I4/mmm In(101) on I4/mcm Ta5Ge3(101) | r2SCAN+rVV10 | work of interfacial separation: 2.39 J/m^2 | minimum interfacial distance: 2.88 angstrom | contact potential difference Φ(In) − Φ(Ta$_{5}$Ge$_{3}$): 0.0219 eV
Mn5Si3-type Y$_{5}$Si$_{3}$, (0001)-oriented surface | r2SCAN | work function φ: 2.4 eV [experiment: Y5Si3 (P63/mcm): work function = 3.5 eV]
CuZn(110) on Zr-ended SrZrO3(101) (orthorhombic perovskite structure) | r2SCAN+rVV10 | interfacial separation: 2.23 angstrom
cadmium telluride (110) [F-43m] grown on zinc tungstate (111) [P2/c] | r2SCAN+rVV10 with HSE06 band edges | ΔE$_{v}$ (CdTe relative to ZnWO$_{4}$): 2.69 eV | ΔE$_{c}$ (CdTe relative to ZnWO$_{4}$): -0.371 eV
Fm-3m HfN(100) on Fm-3m ScN(100) | r2SCAN+rVV10 with HSE06 band edges (remark: this method failed a lab check: a barrier's change between two metals on one substrate) | n-type barrier height: -0.0937 eV | p-type barrier height: 1.02 eV
Fm-3m MgO(100) on P4/nmm PbBrF(001) | r2SCAN+rVV10 | work of interfacial separation: 0.294 J/m^2 | minimum interfacial distance: 3.16 angstrom | interfacial dipole shift: -0.0350 eV
monoclinic Sc$_{5}$MoN$_{6}$ (C2/m) | r2SCAN | formation energy: -1.9 eV/atom
a-HfO$_{2}$ with a SrV metal gate | r2SCAN with HSE06 band edges (remark: a learned potential made the glass; doubtful) | p-type barrier height: 4.56 eV
nickel oxide (100) [Fm-3m] grown on copper aluminum oxide (10-10) [P6$_{3}$/mmc] | r2SCAN+rVV10 with HSE06 band edges | ΔE$_{v}$ (NiO relative to CuAlO$_{2}$): 0.565 eV | ΔE$_{c}$ (NiO relative to CuAlO$_{2}$): 1.69 eV
Zr$_{2}$Ni(110) [I4/mcm] on top of indium antimonide (111)A [F-43m] | r2SCAN+rVV10 | minimum interfacial distance: 2.85 angstrom | interfacial dipole shift: -0.527 eV
Pm-3m YB6(111) on P-3m1 PtSe2(0001) | r2SCAN+rVV10 | work of interfacial separation: 0.587 J/m^2 | minimum interfacial distance: 2.15 angstrom | contact potential difference Φ(YB$_{6}$) − Φ(PtSe$_{2}$): -0.630 eV
dititanium nitride (210) [P4$_{2}$/mnm] on top of zinc sulfide (110) [F-43m] | r2SCAN+rVV10 (remark: this method failed a lab check: work of separation) | work of interfacial separation: 2.24 J/m^2
molybdenum/silicon(110) contact | r2SCAN | specific interfacial energy: 0.515 J/m^2
scandium monogermanide/germanium(100) contact | r2SCAN | specific interfacial energy: 0.795 J/m^2
tin dioxide (100) [P4$_{2}$/mnm] grown on lithium hydroxide (001) [P4/nmm] | r2SCAN+rVV10 with HSE06 band edges | ΔE$_{v}$ (SnO$_{2}$ relative to LiOH): -2.22 eV | ΔE$_{c}$ (SnO$_{2}$ relative to LiOH): -5.55 eV
Zr10Ga3Sb3 (P-62m), (11-22) surface | r2SCAN | γ$_{surf}$: 1.6 J/m^2
titanium monosilicide (210) [Pnma] on top of lead selenide (100) [Fm-3m] | r2SCAN+rVV10 (remark: this method failed a lab check: work of separation) | work of interfacial separation: 0.926 J/m^2
orthorhombic Cd$_{4}$OS$_{3}$ (Pmn2$_{1}$) | r2SCAN | modulus of rigidity (G): 17 GPa | elastic modulus (E): 46 GPa
Pm-3n Mo3Ga(110) on P2/c MgWO4(010) | r2SCAN+rVV10 | minimum interfacial distance: 2.05 angstrom | interfacial dipole shift: 0.342 eV
CaGeN$_{2}$(001) [I-42d] grown on strontium titanate (100) [Pm-3m] | r2SCAN+rVV10 with HSE06 band edges | ΔE$_{v}$ (CaGeN$_{2}$ relative to SrTiO$_{3}$): 1.83 eV | ΔE$_{c}$ (CaGeN$_{2}$ relative to SrTiO$_{3}$): 2.50 eV
zirconium silicon selenide/ML hafnium diselenide junction | r2SCAN+rVV10 | unrelaxed separation energy per unit area: 0.262 J/m^2 | interfacial spacing: 3.36 angstrom | WF of the contact: 4.97 eV | E$_{vac}$(with sheet) − E$_{vac}$(without sheet): 0.107 eV
I4/mmm NbPd3(001) on Fd-3m HfW2(100) | r2SCAN+rVV10 | work of interfacial separation: 5.51 J/m^2 | minimum interfacial distance: 2.61 angstrom | contact potential difference Φ(NbPd$_{3}$) − Φ(HfW$_{2}$): 0.604 eV
strontium oxide (100) [Fm-3m] on top of AlInP$_{2}$(001) [P-4m2] [zincblende (100)] | r2SCAN+rVV10 | work of interfacial separation: 0.862 J/m^2 | minimum interfacial distance: 2.18 angstrom | interfacial dipole shift: -2.41 eV
P4/mmm FePt(001) on R-3m CuCrO2(1-102) | r2SCAN+rVV10 with HSE06 band edges (remark: this method failed a lab check: a barrier's change between two metals on one substrate) | n-type barrier height: 1.51 eV | p-type barrier height: 1.75 eV